According to DFT (r2SCAN), Sc3NiC4 [Immm] has an elastic shear modulus of 132 GPa, an E-modulus of 320 GPa, a lateral contraction ratio ν of 0.21, a D_calc of 4.52 g/cc, a bulk modulus (K) of 185 GPa and a universal anisotropy index A^U of 0.05.
According to DFT (r2SCAN), CsNa2Si17 [Fd-3m] has an elastic shear modulus of 59.1 GPa, an E-modulus of 143 GPa, a lateral contraction ratio ν of 0.21, a D_calc of 2.70 g/cc, a bulk modulus (K) of 81.3 GPa and a universal anisotropy index A^U of 0.00.
At the DFT (r2SCAN) level, CaZn4 [I4/mmm, No. 139] shows an elastic shear modulus of 17.5 GPa, an E-modulus of 48.1 GPa, a lateral contraction ratio ν of 0.37, a D_calc of 5.42 g/cc, a bulk modulus (K) of 61.9 GPa and a universal anisotropy index A^U of 2.1.
According to r2SCAN+U, MnHf(SO4)3 [R3c] has an elastic shear modulus of 23.0 GPa, an E-modulus of 61.9 GPa, a lateral contraction ratio ν of 0.34, a D_calc of 3.36 g/cc, a bulk modulus (K) of 61.2 GPa and a universal anisotropy index A^U of 5.5.
According to DFT (r2SCAN), Ti2TaZnC [P4/mmm, No. 123] has an elastic shear modulus of 98.2 GPa, an E-modulus of 249 GPa, a lateral contraction ratio ν of 0.27, a D_calc of 8.07 g/cc, a bulk modulus (K) of 179 GPa and a universal anisotropy index A^U of 0.50.
According to DFT (r2SCAN), Y3Zr3NiTe2 [P-62m, No. 189] has an elastic shear modulus of 51.7 GPa, an E-modulus of 128 GPa, a lateral contraction ratio ν of 0.23, a D_calc of 6.52 g/cc, a bulk modulus (K) of 80.2 GPa and a universal anisotropy index A^U of 0.18.
According to DFT (r2SCAN), TiVMoPt [F-43m, No. 216] has an elastic shear modulus of 86.2 GPa, an E-modulus of 227 GPa, a lateral contraction ratio ν of 0.32, a D_calc of 10.9 g/cc, a bulk modulus (K) of 206 GPa and a universal anisotropy index A^U of 0.01.
At the DFT (r2SCAN) level, Gd4IrIn [F-43m, No. 216] shows an elastic shear modulus of 28.5 GPa, an E-modulus of 74.6 GPa, a lateral contraction ratio ν of 0.31, a D_calc of 9.52 g/cc, a bulk modulus (K) of 64.9 GPa and a universal anisotropy index A^U of 0.04.
According to DFT (r2SCAN), PdPtCuAl [Pmmm, No. 47] has an elastic shear modulus of 84.5 GPa, an E-modulus of 222 GPa, a lateral contraction ratio ν of 0.31, a D_calc of 11.9 g/cc, a bulk modulus (K) of 197 GPa and a universal anisotropy index A^U of 0.59.
According to DFT (r2SCAN), YCoGa5 [P4/mmm, No. 123] has an elastic shear modulus of 61.3 GPa, an E-modulus of 152 GPa, a lateral contraction ratio ν of 0.24, a D_calc of 6.96 g/cc, a bulk modulus (K) of 96.5 GPa and a universal anisotropy index A^U of 0.08.
At the DFT (r2SCAN) level, ScNiRhAl [F-43m, No. 216] shows an elastic shear modulus of 30.9 GPa, an E-modulus of 87.0 GPa, a lateral contraction ratio ν of 0.41, a D_calc of 6.79 g/cc, a bulk modulus (K) of 159 GPa and a universal anisotropy index A^U of 16.
At the DFT (r2SCAN) level, VRh2Zn [Pmmm, No. 47] shows an elastic shear modulus of 78.1 GPa, an E-modulus of 209 GPa, a lateral contraction ratio ν of 0.34, a D_calc of 9.95 g/cc, a bulk modulus (K) of 216 GPa and a universal anisotropy index A^U of 1.6.
At the DFT (r2SCAN) level, CsHg(NO3)Cl2 [P63/mmc] shows an elastic shear modulus of 6.3 GPa, an E-modulus of 16.6 GPa, a lateral contraction ratio ν of 0.32, a D_calc of 4.42 g/cc, a bulk modulus (K) of 13.4 GPa and a universal anisotropy index A^U of 0.84.
At the r2SCAN+rVV10 level, C8H15NO2 [P-1, No. 2] shows an elastic shear modulus of 8.8 GPa, an E-modulus of 22.6 GPa, a lateral contraction ratio ν of 0.28, a D_calc of 1.38 g/cc, a bulk modulus (K) of 16.2 GPa and a universal anisotropy index A^U of 1.1.
According to DFT (r2SCAN), Ta3RuAl2C [Fd-3m, No. 227] has an elastic shear modulus of 161 GPa, an E-modulus of 396 GPa, a lateral contraction ratio ν of 0.23, a D_calc of 11.9 g/cc, a bulk modulus (K) of 243 GPa and a universal anisotropy index A^U of 0.01.
According to DFT (r2SCAN), SrNiSn2 [Cmcm, No. 63] has an elastic shear modulus of 32.2 GPa, an E-modulus of 82.6 GPa, a lateral contraction ratio ν of 0.28, a D_calc of 6.54 g/cc, a bulk modulus (K) of 63.0 GPa and a universal anisotropy index A^U of 0.31.